At the GGA-PBEsol level, Si_i⁰ in trigonal ordered Ge0.0625Si0.9375 (space group P3m1) (calculated in a cell of 48 atoms) (remark: doubtful) shows a total magnetization of the cell of 0.398 μB and a max. atomic spin moment ms of 0.043 μB.